HSE06 run on YNi4Cd in F-43m finished: electronic density of states near the Fermi level (within about 0.2 eV) = 0.361 states/eV per atom
EAM (force field) run on MoNi3 in Pmmn, +2.4% biaxial strain in the (010) plane (remark: doubtful: it relaxed to a cell whose proportions differ from the given one's by over 8%) finished: strain energy = 11.46 meV per atom, direction-averaged in-plane stress σip (positive for tension) = 6.236 GPa